At the r2SCAN level, TmPdZn in Pnma shows a QTAIM atomic charge q(Pd) of -1.40 e.
At the r2SCAN level, half-Heusler HfPdSn shows a QTAIM atomic charge q(Pd) of -1.53 e.
At the r2SCAN level, tetragonal ScZrPd in #107 shows a QTAIM atomic charge q(Pd) of -1.64 e.
According to r2SCAN, half-Heusler ZrPdPb in F-43m has a QTAIM atomic charge q(Pd) of -1.28 e.